First-principles data

When a Ni-for-Ge substitution in orthorhombic Ag2GeTe2S [No. 36] (under the most favorable growth conditions for the defect) is calculated with r2SCAN+rVV10 with HSE06 band edges (remark: further charges may be stable), the ΔH_f (E_F = E_VBM + E_g/2) is 1.07 eV.
When Sn vacancy in Sn2O3 [R-3] (site 6c at 0 0 0.11, in the growth that favours it most) is calculated with r2SCAN+rVV10 with HSE06 band edges (remark: further charges may be stable), the ΔH_f (E_F = E_VBM + E_g/2) is 2.23 eV.
When La on Sr's site in SrAl2S4 [Fddd] (site 8a at 0.12 0.12 0.12, in the growth that favours it most) is calculated with r2SCAN with HSE06 band edges (remark: further charges may be stable), the ΔH_f (E_F = E_VBM + E_g/2) is -0.44 eV.
We ran r2SCAN with HSE06 band edges on a Sn-for-In substitution in monoclinic Sr2In2O5 [No. 12] (under the most favorable growth conditions for the defect) and found that its ΔH_f (E_F = E_VBM + E_g/2) is -0.63 eV.
When an Er-on-Nd antisite in monoclinic NdEr3S6 [No. 11] (under the most favorable growth conditions for the defect) is calculated with r2SCAN with HSE06 band edges, the ΔH_f (E_F = E_VBM + E_g/2) is 0.27 eV.
When a Sm-for-Cd substitution in rhombohedral CdGa4As4Se [No. 160] (under the most favorable growth conditions for the defect) is calculated with r2SCAN with HSE06 band edges, the ΔH_f (E_F = E_VBM + E_g/2) is 1.44 eV.
When H in an interstitial position in rhombohedral CdGa4P4S [No. 160] (under the most favorable growth conditions for the defect) is calculated with r2SCAN with HSE06 band edges, the ΔH_f (E_F = E_VBM + E_g/2) is 1.99 eV.
We ran r2SCAN+rVV10 with HSE06 band edges on Li on Hg's site in Rb2Hg3S4 [Ibam] (site 4a at 0 0 0.25, in the growth that favours it most) and found that its ΔH_f (E_F = E_VBM + E_g/2) is 0.11 eV.
When H in an interstitial position in trigonal ordered Mg0.2Zn0.8S [No. 156] (under the most favorable growth conditions for the defect) is calculated with r2SCAN with HSE06 band edges, the ΔH_f (E_F = E_VBM + E_g/2) is 2.06 eV.
We ran r2SCAN with HSE06 band edges on a La-for-Sr substitution in trigonal SrAs2O6 [No. 162] (under the most favorable growth conditions for the defect) and found that its ΔH_f (E_F = E_VBM + E_g/2) is -0.22 eV.
When a vanadium-for-Sn substitution in tetragonal Cd2SnGeP4 [No. 82] (under the most favorable growth conditions for the defect) is calculated with r2SCAN with HSE06 band edges, the ΔH_f (E_F = E_VBM + E_g/2) is 1.39 eV.
When a N-for-S substitution in cubic IrPS [No. 198] (under the most favorable growth conditions for the defect) is calculated with r2SCAN with HSE06 band edges, the ΔH_f (E_F = E_VBM + E_g/2) is 2.20 eV.
We ran r2SCAN with HSE06 band edges on an O vacancy in stillwellite-type barium borophosphate (Wyck. 3b, frac. coords. 0.96 0 1/6, μ_i at the growth limit most favouring the defect) (remark: further charges may be stable) and found that its ΔH_f (E_F = E_VBM + E_g/2) is 2.77 eV.
When an Er vacancy in rhombohedral K4Er3ScO8 [No. 166] (under the most favorable growth conditions for the defect) is calculated with r2SCAN with HSE06 band edges, the ΔH_f (E_F = E_VBM + E_g/2) is 1.03 eV.
When a F-for-O substitution in monoclinic Ge(SeO3)2 [No. 14] (Wyck. 4e, frac. coords 0.29 0.71 0.59, defect's lowest-energy growth limit) is calculated with r2SCAN with HSE06 band edges, the ΔH_f (E_F = E_VBM + E_g/2) is 0.93 eV.
We ran r2SCAN with HSE06 band edges on Ge vacancy in LiGeSe2 [P-1] (site 2i at 0.07 0.62 0.95, in the growth that favours it most) (remark: further charges may be stable) and found that its ΔH_f (E_F = E_VBM + E_g/2) is 1.29 eV.